Calculated properties

compound; symmetry; case; functional; remark; result
beta-silicon nitride; P6₃/m, hexagonal; B incorporated on the Si sublattice, charge -1; HSE; -; "d_NN(B–N) 1.60 Å; radial force constant of the shortest B–N pair 4.9 eV/Å²; B–N distance to the 2nd nearest N atom 1.62 Å; bond-stretching force constant between boron and its 2nd closest nitrogen atom 4.4 eV/Å²; interatomic distance r(B–N) to the 3rd through 4th closest N atoms 1.62 Å; radial force constant per pair for the 3rd to 4th shortest B–N distances 3.8 eV/Å²"
wurtzite gallium(III) nitride; -; B incorporated on the Ga sublattice, neutral; HSE; from a small supercell, whose images affect the defect strongly; "d_NN(B–N) 1.67 Å; radial force constant of the shortest B–N pair 2.2 eV/Å²; interatomic distance r between B and its 2nd–4th closest N atoms 1.68 Å; k_stretch(B–N) for the 2nd–4th closest N atoms to B 1.2 eV/Å²"